## C₈H₁₂N₂NiO₄S₂ (No. 4)
r2SCAN+rVV10 shifted to the HSE06 gap results
refractive index in the long-wavelength limit: 1.69
clamped-ion dielectric permittivity ε(∞): 2.85
RI at 589 nm: 1.71
long-wavelength Δn: 0.108
Δn(589 nm): 0.114
Vd: 48

## Cs₃NaNp₂O₉ (No. 164)
r2SCAN shifted to the HSE06 gap results
refractive index in the long-wavelength limit: 2.08
clamped-ion dielectric permittivity ε(∞): 4.34
RI at 589 nm: 2.18
long-wavelength Δn: 0.001
Δn(589 nm): 0.003
Vd: 13